At the LDA level, a Pb dopant on a Si site (site 5 of 8) in ordered Si₀.₅Ge₀.₁₈₇₅Sn₀.₃₁₂₅ (space group P1, #1) (on 1 of 16 sublattice sites) (remark: doubtful: it includes the strain energy of another functional's geometry) shows a substitution energy of 1.0 eV.

According to r2SCAN, a (010) slab of sanguite (KCuCl₃) (13.7-Å-thick slab) (remark: not the ground state) has an ionization energy of 5.9 eV.